First-principles data

Calculations on a substitutional In impurity at the Al site (InAl) in cubic nickel monoaluminide (NiAl) (space group Pm-3m, No. 221) with PBEsol on r2SCAN geometries (remark: not checked against measurements) yield a heat of solution of indium (references: bulk In and bulk Al) of 1.50 eV.